Calculated properties

Calculations on the etch step (*O)3Si(CH3) + HF(g) + H2O(g) → (*O)3SiF + CH4(g) + H2O(g) (HF replacing CH3, with H2O as the proton's relay) on Si-CH3-terminated α-cristobalite SiO2(101) at 4.9 groups nm⁻² (1.63 nm² surface cell) with r2SCAN+rVV10 (remark: charges from the smooth valence density) yield a Bader charge of the reacting Si atom at the transition state of 3.19 e, a Bader charge of the reacting C atom at the transition state of -0.68 e, a Bader charge of the reacting F atom at the transition state of -0.86 e and a Bader charge of the reacting O atom at the transition state of -1.26 e.